First-principles data

Within WC, cesium potassium gold antimonide (CsK2Au3Sb2) in R-3m, no. 166 is found to have a ΔHf of -0.46 eV per atom. CaGeF6 in P-31c, no. 163 was studied in DFT-HSE06 (remark: doubtful: it includes the strain energy of another functional's geometry), where its ΔHf equals -3.19 eV per atom. Within r2SCAN+rVV10, lead niobium zirconium oxide (Pb3Nb2ZrO9) in P-3m1, no. 164 is found to have a ΔHf of -2.38 eV per atom. Within DFT-PBEsol, the W-Mn compound W5Mn3 in P4/mmm, no. 123 is found to have a ΔHf of 0.15 eV per atom. the Ni-Ag compound NiAg4 in Immm, no. 71 was studied in SevenNet-l3i5 (machine-learned potential), where its ΔHf equals 0.15 eV per atom. Within WC, the Ta-Ag-In compound Ta5AgIn4 in P4/mmm, no. 123 (remark: doubtful: it includes the strain energy of another functional's geometry) is found to have a ΔHf of 0.20 eV per atom. Co5NiO8 in R3m was studied in PBE+U, where its ΔHf equals -1.35 eV per atom. Within DFT (LDA), niobium tungsten selenide (NbWSe5) in P2_1/m, no. 11 (remark: doubtful: it includes the strain energy of another functional's geometry) is found to have a ΔHf of -0.57 eV per atom. Within DFT-r2SCAN, lithium rhodium hydride (Li3RhH6) in C2/m, no. 12 is found to have a ΔHf of -0.46 eV per atom. Be2Si2BiAs3 in C2, no. 5 was studied in TPSS, where its ΔHf equals -0.03 eV per atom. anatase-type zirconia was studied in DFT-r2SCAN, where its ΔHf equals -3.70 eV per atom. In experiments on ZrO2 (monoclinic, P21/c), the formation enthalpy is -261.5 kcal/mol (298 K). Within DFT (LDA), the Ru-Cu-Al compound Ru2CuAl in P4/mmm, no. 123 is found to have a ΔHf of -0.13 eV per atom. cesium silver cobalt chloride (Cs2AgCoCl6) in P-3m1, no. 164 was studied in WC (remark: doubtful: it includes the strain energy of another functional's geometry), where its ΔHf equals -1.21 eV per atom. the Ta-Rh-Sn compound Ta4RhSn in I422, no. 97 was studied in DFT-HSE06, where its ΔHf equals -0.11 eV per atom. Na2Ge2Se5 in P2_1/c, no. 14 was studied in DFT-PBEsol, where its ΔHf equals -0.56 eV per atom. Within DFT-PBEsol, NiPd3InBi in P3m1 is found to have a ΔHf of -0.21 eV per atom. BiCN2F in Cmcm, no. 63 was studied in SevenNet-0 (machine-learned potential), where its ΔHf equals -0.52 eV per atom. Within r2SCAN+rVV10, GeScSbTe4 in Cm is found to have a ΔHf of -0.54 eV per atom. the Sr-Au-Al-Ga compound Sr2Au3AlGa4 in P-4m2, no. 115 was studied in DFT-PBEsol, where its ΔHf equals -0.58 eV per atom. Within DFT-r2SCAN, Gd4SnPTe2 in Imma, no. 74 (C2/m chemical order, 46% hetero-pairs) is found to have a ΔHf of -1.47 eV per atom. Within HSE06+D3(BJ), TiW3S4Se4 in P3m1, no. 156 is found to have a ΔHf of -0.92 eV per atom. Within DFT-HSE06, the Nb-Al compound NbAl8 in I4/mmm, no. 139 is found to have a ΔHf of -0.08 eV per atom. MnGe2 in P4/mmm (spins ferromagnetic) was studied in RPA@PBEsol (remark: doubtful: it includes the strain energy of another functional's geometry), where its ΔHf equals -0.01 eV per atom. the Mg-Pd-Ga compound Mg3Pd4Ga2 in P-3m1, no. 164 was studied in r2SCAN-L, where its ΔHf equals -0.59 eV per atom. Within DFT-r2SCAN, the Mg-Nb-Ni compound MgNbNi2 in Fm-3m, no. 225 is found to have a ΔHf of -0.11 eV per atom. Pb2SiTeSe3 in P21/m was studied in DFT-r2SCAN, where its ΔHf equals -0.53 eV per atom. Within DFT-PBEsol, praseodymium silver oxide (PrAgO3) in R-3c, no. 167 (remark: doubtful: the run may have ended in a false, metastable or unconverged electronic or spin state) is found to have a ΔHf of -1.73 eV per atom. the Fe-Ga-Sn compound Fe10Ga5Sn in Immm, no. 71 was studied in DFT-PBEsol, where its ΔHf equals -0.06 eV per atom. Within DFT-r2SCAN, the Nb-Mo-Pt-Al compound NbMoPtAl5 in Pmm2, no. 25 is found to have a ΔHf of -0.52 eV per atom. Ta2WN3 in P-6 was studied in DFT (LDA) (remark: doubtful: it includes the strain energy of another functional's geometry), where its ΔHf equals -1.13 eV per atom. Mg3Y3PtCu2 in P-62m was studied in DFT-r2SCAN, where its ΔHf equals -0.47 eV per atom. Within HSE06+D3(BJ), C10Br22 in P-1, no. 2 (remark: doubtful: the cells may differ in a second way, such as a distortion that only some of them made, so their differences needn't come from the stated change) is found to have a ΔHf of 0.18 eV per atom.